Calculated properties

amorphous In-Ga-Zn oxide (In:Ga:Zn = 2:1:3), O atom (bonded to 2 In and 1 Ga at 1.85 to 2.14 Å), defect-free, quenched sample 2 | r2SCAN meta-GGA (remark: such values missed their lab check; a learned potential made the glass) | oxygen-17 quadrupolar coupling C_Q 4.49 MHz | EFG tensor asymmetry 0.57
Σ3 (0001) twin boundary in corundum Al2O3 | HSE06 hybrid DFT (remark: not checked against measurements) | E_GB 0.721 J m-2